crystal; theory; remark; Hirshfeld charge at the Al center of the product [e]; Hirshfeld charge at the Si center of the product [e]
formation of Al(SiHClCH3)(CH3)2 from Al(CH3)3 and SiHCl via gas-phase insertion; ωB97X-D3(BJ); an atom bridges the metal and another atom in the product; 0.40; 0.19